First-principles data

We ran r2SCAN+rVV10 with HSE06 band edges on the W_Zn defect in zinc-blende ZnTe and found that its zero-phonon transition energy for electron capture by the q = +2 defect is 1.69 eV, its dFC (electron capture, initial charge state +2) is 0.23 eV, its average vibrational quantum for electron capture by a centre of charge +2 is 15 meV, its lower bound on the HR factor for electron capture at charge +2 is 15.1, its classical barrier for nonradiative electron capture in the +2 charge state is 2.29 eV and its free-to-bound emission linewidth at 300 K (electron capture in charge state +2) is 0.26 eV.

We ran ωB97X-D3(BJ) on gaseous Hf(NMe2)3(OMe) (name: tris(dimethylamido)(methoxo)hafnium) and found that its Hf Hirshfeld charge is 0.73 e, its net Hirshfeld charge of each dimethylamido group is -0.16 e and its methoxo ligand charge (Hirshfeld) is -0.24 e.

When an In atom (neighbours O at 2.06, 2.09, 2.17 and 2.20 Å; H at 1.94 and 1.97 Å; nearest metal Zn at 3.02 Å; 1.92 Å from the defect) at an O vacancy holding two H (charge 0; as two H on metals; the missing O was bonded to 4 In; nearest metals In at 1.9 Å, In at 2.2 Å, In at 2.4 Å, In at 2.4 Å and Ga at 3.4 Å) in amorphous 3:1:2 indium-gallium-zinc oxide is calculated with LAK on r2SCAN geometries (remark: such values missed their lab check, which had only other elements; a learned potential made the glass), the indium-115 quadrupolar coupling C_Q is 102 MHz and the electric field gradient asymmetry parameter is 0.78.

We ran r2SCAN+rVV10 on a surface O atom (bonded to H and Si, and to Hf of the adsorbate; level with the adsorbate-free surface's top heavy atom) beside the adsorbed product of the step O-Hf(NEtMe)3* + MeOH → O-Hf(NEtMe)2(OMe)* + HNEtMe (earlier: Hf(NEtMe)4 binds at O-H and loses NEtMe as HNEtMe) on silanol-terminated SiO2 (α-cristobalite, (101) face) with 4.9 single ≡Si–OH sites per nm² (coverage 0.61 per nm²) (remark: the product may have lower forms) and found that its O–H bond length is 0.97 angstrom, its O–Si bond length is 1.65 angstrom and its substrate–adsorbate bond distance d(O–Hf) is 2.56 angstrom.